Simulation summary

crystal, symmetry, functional, remark, result
K3ScBr6, "C2/m, no. 12", PBEsol, doubtful, hole conductivity effective mass (directional harmonic mean) 5.401 m_0
AlIn2B2As5, "Cm, no. 8", HSE06, -, hole conductivity effective mass (directional harmonic mean) 0.162 m_0; mixing energy relative to Al3B2As5 and In3B2As5 in the Imm2 structure 0.871 meV atom⁻¹
Na2TeCl4I2, "I4/m, no. 87", r2SCAN, doubtful, hole conductivity effective mass (directional harmonic mean) 0.199 m_0
BeCdGeSO3, P1, r2SCAN, doubtful, hole conductivity effective mass (directional harmonic mean) 2.000 m_0
B5N2P2As, Cm, r2SCAN+SOC, doubtful, hole conductivity effective mass (directional harmonic mean) 0.333 m_0
Fr5CuO2Se, "P4/mmm, no. 123", PBEsol, doubtful, hole conductivity effective mass (directional harmonic mean) 1.929 m_0
Li2AlBS4, "I-4, no. 82", PBEsol, -, hole conductivity effective mass (directional harmonic mean) 0.576 m_0; shear modulus (VRH average) 26.55 GPa; E_Hill 69.09 GPa; c11 92.83 GPa; c12 30.04 GPa
Rb2AuI, "R-3m, no. 166", LDA, doubtful, hole conductivity effective mass (directional harmonic mean) 3.930 m_0